DFT results

With rev-vdW-DF2//r2SCAN+rVV10, we obtain for the etch step (*O)3Si(CH3) + HCl(g) → (*O)2SiCl(CH3) + *OH (HCl breaking the Si-O back bond) on a-SiO2 with 4.1 Si-CH3 groups/nm² (Si center with bond distances of 1.61, 1.64 and 1.66 Å to O and 1.84 Å to C before reaction, 1.66 Å bond cleaved, 1.45 nm² simulation cell) (remark: r2SCAN+rVV10 missed its lab check on barriers; may include the release of crowding strain; one patch of a glass that a learned potential made; one site of one small amorphous model) an energy barrier from the adsorbed reactants to the transition state of 1.33 eV, a relative TS energy (separated reactants = 0) of 0.96 eV and a reverse barrier of 2.00 eV.

With HSE06-D3(BJ)//r2SCAN+rVV10, we obtain for the etch step (*Si)GeH2Cl + HF(g) → *SiH + GeH2ClF(g) (HF breaking the last Ge-Si back bond) on Si(111), with one H on each top Si atom (1.15 nm² cell) (remark: r2SCAN+rVV10 missed its lab check on barriers) an energy barrier from the adsorbed reactants to the transition state of 2.18 eV, a relative TS energy (separated reactants = 0) of 1.89 eV and a reverse barrier height measured from the adsorbed product state of 1.93 eV.